DFT results

tetragonal TiCo2Al (space group P4/mmm) by DFT-PBEsol => net magnetic moment 0.19 μB per atom [lab value: TiCo2Al (L2_1, Fm-3m): saturation moment per atom = 0.177 μB]
orthorhombic RbLuSeTe (space group Pmm2) by PW91 => mean electron effective mass 0.39 electron masses